[r2SCAN meta-GGA] V3SiC in Cmcm, (110) surface, 11.5 Å film: E_vac − E_F = 3.75 eV
[DFT (PBEsol)] K2LiGaAs2 in Cmce, Pb substituting for Ga, 1 in 4: substitution energy = 1.42 eV
[mTASK] Ba2ZnO3 in C2/c, #15, Zn-site Ru (Ru_Zn), 1 in 4 (remark: doubtful: a missing or small moment may come from starting with too little spin, or none): cell spin magnetic moment = 2 Bohr magnetons, maximum local spin moment = 1.537 Bohr magnetons
[r2SCAN meta-GGA] Ta2W4Mo in Cm, #8: lattice parameter a = 18.35 Å, lattice parameter b = 4.517 Å, unit-cell edge length c = 2.777 Å